DFT results

When A15 PtTi3 is calculated with r²SCAN, the root mean square Fermi velocity is 2.90 10⁵ m/s, the a-axis plasma energy ħω_p is 3.15 eV, the plasma frequency along the b axis is 3.15 eV and the plasma frequency ω_p along c is 3.15 eV.
When SnInZr (Cmcm, orthorhombic) is calculated with r²SCAN, the root mean square Fermi velocity is 5.98 10⁵ m/s, the a-axis plasma energy ħω_p is 4.40 eV, the plasma frequency along the b axis is 3.89 eV and the plasma frequency ω_p along c is 4.66 eV.
When Ba4SI3 (R-3m, rhombohedral) is calculated with r²SCAN, the root mean square Fermi velocity is 5.05 10⁵ m/s, the a-axis plasma energy ħω_p is 3.32 eV, the plasma frequency along the b axis is 3.32 eV and the plasma frequency ω_p along c is 2.47 eV.
When Zr4YN4 (I4/m, tetragonal) is calculated with r²SCAN, the root mean square Fermi velocity is 5.23 10⁵ m/s, the a-axis plasma energy ħω_p is 3.63 eV, the plasma frequency along the b axis is 3.63 eV and the plasma frequency ω_p along c is 4.84 eV.
When SnZrY (I4/mmm, tetragonal) is calculated with r²SCAN, the root mean square Fermi velocity is 3.81 10⁵ m/s, the a-axis plasma energy ħω_p is 3.01 eV, the plasma frequency along the b axis is 3.01 eV and the plasma frequency ω_p along c is 2.37 eV.
When SnHf3 (I4/mmm, tetragonal) is calculated with r²SCAN, the root mean square Fermi velocity is 4.93 10⁵ m/s, the a-axis plasma energy ħω_p is 4.14 eV, the plasma frequency along the b axis is 4.14 eV and the plasma frequency ω_p along c is 3.48 eV.
When AlAg2Li (Fm-3m, cubic) is calculated with r²SCAN, the root mean square Fermi velocity is 12.97 10⁵ m/s, the a-axis plasma energy ħω_p is 8.57 eV, the plasma frequency along the b axis is 8.57 eV and the plasma frequency ω_p along c is 8.57 eV.
When RhMgP (P-62m, hexagonal) is calculated with r²SCAN, the root mean square Fermi velocity is 6.55 10⁵ m/s, the a-axis plasma energy ħω_p is 1.61 eV, the plasma frequency along the b axis is 1.61 eV and the plasma frequency ω_p along c is 7.09 eV.